RbScCr2O8 (rubidium scandium chromium oxide) (space group C2/m), neutral Li_i, 36 atoms per supercell; DFT (r2SCAN); maximum change in position of a host atom: 0.262 Å
Fe2HfF8 (iron hafnium fluoride) (space group I-42m), (110) surface plane, slab thickness = 3.5 Å; DFT (r2SCAN); surface energy γ: 0.85 J/m²
Ba2AuCu intermetallic (space group R3m), (11-20) surface plane, slab thickness = 9.1 Å; DFT-LDA; calculated bandgap energy: 0.00 eV
Zr3TiN4 (zirconium titanium nitride) (space group Cmmm), neutral V_N (next to 1 Ti and 5 Zr), 32 atoms per supercell; DFT (r2SCAN); density of states within about 0.4 eV of the Fermi energy: 0.368 states/eV per atom